At the DFT (r2SCAN) level, interstitial C near the interfaces of SiO2 on 4H-SiC(0001) and (000-1) (0.9 Å into the amorphous SiO2 from interface 1, the Si face, (0001), of 4H-SiC against SiO2, bonded to 1 C + 1 O + 1 Si at charge +2, bonded to 1 C + 2 Si at charge -2) (remark: one site in one model; shallow levels aren't counted; the defect moves or rebonds away from this site) shows a stable charge state q at EF = EV (4H-SiC) of 2 e and an equilibrium charge state at EF = EC in 4H-SiC of -1 e.